First-principles data

Formula  Space group  Case  Functional  Remark  Result
GeO  Imm2  sheet, 2 layers  DFT-LDA  -  m_h* (harmonic average over directions) 2.606 m_e
Bi4AlGa3O12  P2  -  GGA-PBEsol  -  m_h* (harmonic average over directions) 1.340 m_e; ΔE_mix vs. Pcca BiGaO3 and Pcca BiAlO3 1.581 meV atom⁻¹
monoclinic Al3GaGe2O10  Cm, no. 8  -  GGA-PBEsol  doubtful  m_h* (harmonic average over directions) 3.340 m_e
Cs6P2Se5S  Cm  -  WC  doubtful  m_h* (harmonic average over directions) 2.189 m_e
tetragonal CaMg2CdTe2Se2  I4/mmm, no. 139  -  r2SCAN meta-GGA  -  m_h* (harmonic average over directions) 0.734 m_e; Hill shear modulus 32.04 GPa; Hill-averaged Young's modulus 80.36 GPa; elastic stiffness constant C11 101.6 GPa; elastic stiffness constant C12 30.29 GPa; elastic stiffness constant C13 31.19 GPa
orthorhombic Pb5STe2Se2  Imm2, no. 44  -  GLLB-SC  -  m_h* (harmonic average over directions) 0.152 m_e
tetragonal FeWO4Cl  P4/nmm, no. 129  isolated sheet, 1 layer  TASK  not the ground state; doubtful  m_h* (harmonic average over directions) 4.660 m_e
orthorhombic Sc2BiSbO8  Cmmm, no. 65  -  LAK  -  m_h* (harmonic average over directions) 1.729 m_e
triclinic K4In3GaS8  P1, no. 1  -  GGA-PBEsol  -  m_h* (harmonic average over directions) 1.026 m_e; ΔE_mix vs. Pna21 KInS2 and Pna21 KGaS2 1.460 meV atom⁻¹
orthorhombic Sc4GaN5  Immm, no. 71  -  SCAN+rVV10  -  m_h* (harmonic average over directions) 0.421 m_e
B2NP  P-4m2  -  GGA-PBEsol  -  m_h* (harmonic average over directions) 0.299 m_e; Hill shear modulus 210.8 GPa; Hill-averaged Young's modulus 487.9 GPa; elastic stiffness constant C11 522.2 GPa; elastic stiffness constant C12 55.23 GPa
CdHg2Zn2S5  R3m  -  GGA-PBEsol  doubtful: the gap is so narrow that the bands may be inverted  m_h* (harmonic average over directions) 0.157 m_e